Simulation summary

With ωB97M-V/SMD//B3LYP-D4, we obtain for the aqueous cleavage of the Ge-Ge bond of Ge(OH)2-Ge on an edge of a ten-atom cage cut from germanium and capped with H, as on a (100) face (a cluster model of germanium) by HF (1 M etchant, 3 more waters treated explicitly, associative channel) (remark: this method missed its lab check; the change with temperature is unreliable; ωB97M-V's barriers for Ge and SiGe are far above those from measured etch rates) a free energy of activation ΔG_act (80 °C, max. rise from reactants or any prior minimum) of 132.6 kJ mol⁻¹ and a common logarithm of the transition-state theory (TST) rate per bond per second in 1 molar etchant at 80 °C of -6.7.